Within RPBE, a sheet of HfSSe is found to have an electron affinity of 5.02 eV.

Within PBE, the (11-20) surface of GaAlNAs in P3m1 (7.2 Å film) is found to have an electron affinity of 4.52 eV.

The (110) surface of CaGeN2 in I-42d (3.8 Å film) was studied in PBE+D3(BJ), where its electron affinity equals 2.64 eV.

Within PBE, a (11-20) film of CdS (approx. thickness 8 Å, Se instead of the outermost S) is found to have an electron affinity of 4.18 eV.